DFT results

Formula; Space group; Case; Theory; Remark; Result
hexagonal ScPdAg; P6_3/mmc; -; DFT (PBEsol); -; formation energy -0.59 eV/atom
orthorhombic Ni5Ge; Cmmm; -; DFT (PBEsol); -; "longitudinal speed of sound in a polycrystal 5.935 km/s; transverse speed of sound in a polycrystal 2.965 km/s; elastic Debye temperature 448.8 K"
monoclinic CaBiBS4; C2/m; -; DFT (PBEsol); -; "mean electronic relative permittivity 7.057; long-wavelength refractive index (mean over directions) 2.656"
trigonal SnPtS2Se2; P-3m1; under biaxial strain of -2% in the (0001) plane; r²SCAN+D3(BJ); -; "lattice constant a 3.613 Å; lattice constant c 11.77 Å; density 6.686 g/cm³; mean distance to the nearest neighbour 2.524 Å; shortest distance from Pt to its first shell of neighbours 2.491 Å; longest distance from Pt to its first shell of neighbours 2.491 Å"
chalcopyrite cadmium silicon diphosphide; -; +1% uniaxial strain parallel to [100]; DFT (LDA); -; "energy relative to the unstrained cell 0.491 meV/atom; uniaxial stress, positive in tension 0.820 GPa"
MgZn4S5; R3m; on the lattice of MgCd4S5; DFT (LDA); -; calculated smallest direct gap 1.489 eV
tetragonal Mg2CuAlSe4; I-42m; under biaxial strain of +3% in the (100) plane; DD-r²SCANH; -; calculated smallest direct gap 3.145 eV
rhombohedral PdNiF6; R-3; +2.25% [0001]/[11-20] shear strain; PBEsol+DMFT; -; "largest lasting moment of a d shell in the paramagnet 1.907 μB; largest instantaneous moment of a d shell 1.934 μB"
ZrNi5; Cmmm; -0.8% uniaxial strain along [010]; r²SCAN+SOC; -; "density of states within about 0.2 eV of the Fermi level 0.971 states/eV per atom; energy relative to the unstrained cell 0.247 meV/atom; uniaxial stress, positive in tension -0.962 GPa"
tetragonal MgIn2S4 (magnesium thioindate); I-42m; constrained to the MgIn2Se4 lattice; DFT (r2SCAN); without LO-TO splitting; highest zone-center phonon 303 cm-1
YAl2Ge2; P-3m1; -; hybrid DFT (HSE06); -; calculated band gap 0.00 eV
L12 titanium trialuminide; Pm-3m; -; hybrid DFT (HSE06); -; "density of states within about 0.2 eV of the Fermi level 0.455 states/eV per atom; mean Fermi velocity 6.404 10⁵ m/s"
monoclinic In5GaAs2P4; C2; -; PET-OMAD-S (machine-learned potential); -; formation energy -0.22 eV/atom
Mo5RhAl2; P-4m2; -; DFT (PBEsol); -; "density of states within about 0.2 eV of the Fermi level 0.738 states/eV per atom; shear modulus (Hill average) 103.5 GPa; Young's modulus (Hill average) 270.8 GPa; elastic constant C11 409.9 GPa; elastic constant C12 155.4 GPa; elastic constant C13 140.5 GPa"
tetragonal Li2BaSiO4 (barium lithium orthosilicate); I-42m; -; SevenNet-l3i5 (machine-learned potential); -; "shear modulus (Hill average) 34.30 GPa; Young's modulus (Hill average) 89.80 GPa; elastic constant C11 125.9 GPa; elastic constant C12 70.03 GPa; elastic constant C13 50.90 GPa; elastic constant C33 113.9 GPa"
tetragonal VGaRu2; P4/mmm; -; r²SCAN-L; -; formation energy -0.40 eV/atom